Calculated properties

| compound | system | theory | remark | result |
|---|---|---|---|---|
| indium(III) phosphide | Pᵢ, charge +1, Cs symmetry, local vibrational mode: the highest of 7 found about its light atoms | DFT (r2SCAN) | - | ω_harm 433 1/cm; harmonic vibrational frequency (64-site supercell, single k-point) 434 1/cm |
| a-SiO₂ surface at a coverage of 4.1 OH/nm² | band of the bend of OH bonded to Si (mixed with the motion of the slab's own bonds; the lower in wavenumber of 2 such; one mode per cell) at the reacting site before the step O-H* + Si2Cl6 → O-Si(SiCl3)Cl2* + HCl (SiCl3 = trichlorosilyl), A_cell = 1.5 nm² | DFT-PBEsol | such values missed their lab check in r2SCAN+rVV10; one small patch, and a learned potential made the glass; less sure, as it couples to atoms that were held | harmonic vibrational wavenumber ν̃ 812 1/cm |
| hydroxylated α-Al₂O₃(0001) (15.3 bridging OH/nm²) | band of the antisymmetric C-H stretch of CH3 bonded to N (the higher in wavenumber of 2 such; 2 modes per cell) at the reacting site before the step O-H* + O-SiMe2(NMe2)* → (O)2SiMe2* + HNMe2 (earlier: SiMe2(NMe2)2 binds at O-H and loses NMe2 as HNMe2), A_cell = 1.4 nm² | DFT-PBEsol | such values missed their lab check in r2SCAN+rVV10 | harmonic vibrational frequency (intensity-weighted average) 3031 1/cm |
| clean Mo(110) | band of the C-C stretch of CH bonded to two C and Mo (mixed with the C-C stretch of CH bonded to two C and two Mo; bend of CH bonded to two C and two Mo; one mode per cell) at the reacting site after the step RuCp2 → Ru(C5H5)* + C5H5*, A_cell = 1.1 nm² | DFT-PBEsol | such values missed their lab check in r2SCAN+rVV10; the product may have lower forms | harmonic vibrational wavenumber ν̃ 974 1/cm |
| gallium(III) nitride | Li_{Ga}–Mn_{Ga} complex, charge -1, Cs symmetry, local vibrational mode: the 5th highest of 7, in a phonon gap | DFT (r2SCAN) | its lab check passed, but had no case like this | ω_harm 418 1/cm; harmonic vibrational wavenumber after ⁷Li → ⁶Li substitution of the defect Li atom 427 1/cm; mode wavenumber in the harmonic approximation (one N 2.02 Å from the defect's Li labelled as ¹⁵N rather than ¹⁴N) 414 1/cm |
| hydroxyl-terminated monoclinic HfO₂(1̄11) with 2.3 terminal and 2.3 bridged OH per nm² | band of the bend of OH bonded to two Hf (mixed with the symmetric Hf-O stretch of OH bonded to two Hf; the 6th highest in wavenumber of 6 such; one mode per cell) at the reacting site after the step O-H* + TaCl5 → O-TaCl4* + HCl, A_cell = 1.3 nm² | rev-vdW-DF2 | such values missed their lab check in r2SCAN+rVV10; the product may have lower forms; less sure, as it couples to atoms that were held | harmonic vibrational wavenumber ν̃ 549 1/cm |
| a-InGaZnO₄ surface at a coverage of 6.9 OH/nm² | band of the antisymmetric deformation of CH3 bonded to C (4 modes per cell) at the reacting site after the step O-AlMe(OiPr)* + H2O → O-Al(OH)(OiPr)* + CH4 (earlier: AlMe2(OiPr) monomer binds at O-H and loses Me as CH4), A_cell = 1.2 nm² | DFT-PBEsol | such values missed their lab check in r2SCAN+rVV10; one small patch, and a learned potential made the glass; the product may have lower forms | harmonic vibrational frequency (intensity-weighted average) 1422 1/cm |
| β-Si3N4(0001) with 6.0 NH2 and 6.0 NH per nm² | band of the rock of NH2 bonded to two Si (one mode per cell) at the reacting site after the step N-MoF5* + NH3 → N-MoF4(NH2)* + HF (earlier: MoF6 binds at N-H and loses F as HF; one surface proton had also moved), 1.5 nm² cell | rev-vdW-DF2 | such values missed their lab check in r2SCAN+rVV10; the product may have lower forms; less sure, as it couples to atoms that were held | harmonic vibrational wavenumber ν̃ 751 1/cm |